reaction Si3H8* + Cl* → SiH3SiH2SiH2* + HCl* on Si-terminated tetragonal WSi2(112) | optB88-vdW//rev-vdW-DF2 (remark: not checked against measurements) | energy of reaction with all species adsorbed separately: 0.64 eV
reaction COH* → OH* + C* on Mo/Si-terminated tetragonal MoSi2(110) | r2SCAN+rVV10//rev-vdW-DF2 (remark: not checked against measurements) | energy of reaction with all species adsorbed separately: -0.88 eV
reaction MoO(PhEt)* → Mo(PhEt)* + O* on Mo(321), PhEt: ethylbenzene | RPBE//rev-vdW-DF2 (remark: this method puts whole depositions too far uphill) | energy of reaction with all species adsorbed separately: 0.10 eV
Al(C2H5)I2* -> Al(C2H5)I* + I* on γ-TiAl(110) with Al termination | RPBE//rev-vdW-DF2 (remark: this method puts whole depositions too far uphill) | energy of reaction with all species adsorbed separately: -0.07 eV
cyclo[C(C)CCHCHCH](ads) → CCHCHCHCC(ads) on Rh(111) | r2SCAN+rVV10//rev-vdW-DF2 (remark: not checked against measurements; the slab's lower magnetic state isn't used) | energy of reaction with all species adsorbed separately: -0.42 eV
amorphous SiO2 with 4.1 OH per nm², reaction O-H* + (O)2InMe* → (O)3In* + CH4 (later ligand exchange; following O-H* + InMe3 → O-InMe2* + CH4 and then O-H* + O-InMe2* → (O)2InMe* + CH4; the grafted In is bonded to two O of the surface), 1.45 nm² cell | ωB97M-V//r2SCAN+rVV10 (remark: not checked against measurements; may be largely strain; one patch of a glass that a learned potential made) | overall reaction energy, products separated: 0.46 eV
surface reaction CHCHO_ads → HCO_ads + CH_ads over Ir(111) | optB88-vdW//rev-vdW-DF2 (remark: not checked against measurements) | energy of reaction with all species adsorbed separately: -0.36 eV
H loss from cyclo[C(CH3)CH2CH2CH2CH2]* to the surface, giving cyclo[C(CH3)CH2CH2CH2CH]* + H*, on Ru(0001) | rev-vdW-DF2 (remark: not checked against measurements) | energy of reaction with all species adsorbed separately: -0.75 eV
non-crystalline TiO2 with 4.1 surface OH groups per square nanometer, reaction [C4H9O3P]H* + MoCl5 → [C4H9O3P]MoCl4* + HCl at a full inhibitor layer of butylphosphonic acid (bound by BuPO3H2 + OH* → PC4H10O3* + H2O; 3.4 per nm²), slab cell with a surface area of 1.46 nm² | rev-vdW-DF2//r2SCAN+rVV10 (remark: not checked against measurements; one patch of a glass that a learned potential made) | reaction energy from the separated reactants to the separated products: 0.32 eV
the reaction Ta(N(CH3)2)2(NH2)* → Ta(HN(CH3)2)(N(CH3)2)(NH)* on N-terminated ε-TaN(10-11) | RPBE//rev-vdW-DF2 (remark: this method puts whole depositions too far uphill) | energy of reaction with all species adsorbed separately: 0.13 eV
reaction SiH3Cl* → SiH3* + Cl* on Si-terminated ZrSi2(021) (axes c < a < b) | rev-vdW-DF2 (remark: not checked against measurements) | energy of reaction with all species adsorbed separately: -1.56 eV
reaction Al(CH3CH(CH2)CH3)(CH3CH(CH3)O)* → Al(CH3CH(CH3)O)* + CH3CH(CH2)CH3* on Al-terminated Al3Ti(110) | r2SCAN+rVV10//rev-vdW-DF2 (remark: this method puts whole depositions too far uphill) | energy of reaction with all species adsorbed separately: 1.07 eV
the reaction ScCp2Cl* + Al(CH3)3* → ScCp2* + Al(CH3)3Cl* on Al/Sc-terminated Al3Sc(111) | optB88-vdW//rev-vdW-DF2 (remark: this method puts whole depositions too far uphill; an adsorbate has partly split) | energy of reaction with all species adsorbed separately: 0.46 eV
otherwise H-covered Si(001)-2×1 with unrebonded SB steps, reaction Br* + H* → HBr(g) (recombinative desorption) at two neighbouring atoms of a step's edge (Si-Br and Si-H), 4.73 nm² cell | HSE06-D3(BJ)//r2SCAN+rVV10 (remark: not checked against measurements; its electronic state is in doubt) | overall reaction energy, products separated: 3.22 eV
non-crystalline HfO2 with 6.7 surface OH groups per square nanometer, reaction Hf(NEtMe)4 → HfC12H32N4(H)* (in which the surface's O-H bond parts, with what it took from the surface in brackets; Hf(NEtMe)4 = tetrakis(ethylmethylamido)hafnium) at a full inhibitor layer of aniline (bound by aniline + OH* → C6H6N* + H2O; 4.2 per nm²), slab cell with a surface area of 1.19 nm² | r2SCAN+rVV10 (remark: not checked against measurements; a product has no bond to the surface, and might desorb; a surface atom is drawn up, over an unknown barrier; one patch of a glass that a learned potential made) | adsorbed-product state energy with respect to the isolated reactants: 0.90 eV
the reaction Al(N(CH3)2)* → Al* + N(CH3)2* on Al/Ir-terminated IrAl(110) | RPBE//rev-vdW-DF2 (remark: this method puts whole depositions too far uphill) | energy of reaction with all species adsorbed separately: 1.48 eV
*CH3C(CH3)N → *CH3C(CH2)N + *H on NiSi2(111) (Si-terminated) | RPBE//rev-vdW-DF2 (remark: not checked against measurements) | energy of reaction with all species adsorbed separately: 0.35 eV
clean Cu(111), reaction AlMe2(OiPr) → AlMe(OiPr)* + Me* (AlMe2(OiPr) = isopropoxodimethylaluminium) at a full inhibitor layer of acetylacetone (enol) (bound by Hacac → C5H7O2* + ½ H2; 2.7 per nm²), less one molecule per cell,, slab cell with a surface area of 1.48 nm² | rev-vdW-DF2//r2SCAN+rVV10 (remark: not checked against measurements; the inhibitors move aside, over an unknown barrier) | adsorbed-product state energy with respect to the isolated reactants: -0.85 eV
RuH2* → RuH* + H* on Ru/Si-terminated RuSi(110) with the CsCl structure | rev-vdW-DF2 (remark: this method puts whole depositions too far uphill) | energy of reaction with all species adsorbed separately: 0.40 eV
bare Co(0001), reaction [C4H7O]* + HfCl4 → Cl* + [C4H7O]HfCl3* at a full inhibitor layer of butanal (bound by butanal → C4H7O* + ½ H2; 6.1 per nm²), less one molecule per cell,, 1.47 nm² cell | rev-vdW-DF2//r2SCAN+rVV10 (remark: not checked against measurements; the reference layer relaxed to a lower form) | adsorbed-product state energy with respect to the isolated reactants: -0.84 eV
H elimination from cyclo[CH2CH2CHCHCH]* to give CpH* and H* over Al-terminated Al3Ta(110) | optB88-vdW//rev-vdW-DF2 (remark: not checked against measurements) | energy of reaction with all species adsorbed separately: 0.78 eV
a-Si3N4 with 4.3 NH2/nm² and 4.3 NH/nm², reaction N-H* + TiBr4 → N-TiBr3* + HBr, slab cell with a surface area of 1.16 nm² | r2SCAN+rVV10 (remark: not checked against measurements; its edge-sharing tetrahedra may be unusually reactive; one patch of a glass that a learned potential made; the adsorbed by-product has given its proton to another atom; the slab has a lower form) | adsorbed-product state energy with respect to the isolated reactants: -1.10 eV | desorption energy E_des of the gas-phase product: 0.78 eV
bare W(110), reaction Mo(cht)(CO)3 → Mo(cht)(CO)2* + CO* (Mo(cht)(CO)3 = tricarbonyl(cycloheptatriene)molybdenum) at a full inhibitor layer of 3-hexyne (bound by hexyne → C6H9* + ½ H2; 3.4 per nm²), 1.48 nm² cell | optB88-vdW//r2SCAN+rVV10 (remark: not checked against measurements; a product has no bond to the surface, and might desorb) | adsorbed-product state energy with respect to the isolated reactants: 0.97 eV
the reaction Mo(N(CH3)2)2(NH2)* → Mo(HN(CH3)2)(N(CH3)2)(NH)* on Mo/N-terminated β-Mo2N(001) | RPBE//rev-vdW-DF2 (remark: this method puts whole depositions too far uphill) | energy of reaction with all species adsorbed separately: 0.22 eV